Simulation summary

Crystal	Functional	Remark	Zn_Cu–V_Cu pair migration barrier along [11̄0] [eV]	Zn_Cu–V_Cu pair migration barrier along [332̄] [eV]	Em(Zn_i) along [11̄0], interstitial or interstitialcy [eV]	Em(Zn_i) along [332̄], interstitial or interstitialcy [eV]
Zn diffusion along the Σ11 (113)[1-10] symmetric tilt grain boundary in fcc Cu	RPBE	the same calculation in r2SCAN missed its lab check	0.32	0.75	0.56	0.57